At the r²SCAN level, Pd3IrLa2Ge4 [#115] shows a resistivity–mean free path product along the worst axis of 92.4 ×10⁻¹⁶ Ω m².

According to r²SCAN, MgSc [#129] has a bulk modulus B of 48.0 GPa.

According to HSE, ZnC4N6 [#62] has a calculated minimum vertical gap between the valence and conduction bands of 6.13 eV and a calculated SOC-corrected band gap of 6.10 eV.

According to r²SCAN, the 99Ru nuclear gamma resonance (NGR) spectrum of RuTa3 [#71] has a Ru isomer shift δ (vs. Ru metal) of 0.01 mm/s, a quadrupole coupling eQV_zz at the Ru site of 0.59 mm/s, a zz component of the Ru electric-field-gradient tensor in its principal axis system of 7.67 ×10²¹ V/m² and a η of the EFG at Ru of 0.24.

At the r2SCAN+rVV10 level, YLa2CaSe4 [#10] shows an Y–Se nearest-neighbor distance of 2.89 Å, a Ca–Se nearest-neighbor distance of 2.91 Å and a La–Se nearest-neighbor distance of 3.04 Å.

According to r2SCAN+U+rVV10, Cu5AsBr12 [#12] has a Cu–Br nearest-neighbor distance of 2.44 Å and an As–Br nearest-neighbor distance of 2.62 Å.

According to r²SCAN, Zr3LaN4 [#194] has a Zr–N nearest-neighbor distance of 2.25 Å and a La–N nearest-neighbor distance of 2.61 Å.

According to r²SCAN, RhFeCr [#107] has a mean atomic volume of 13 Å³/atom.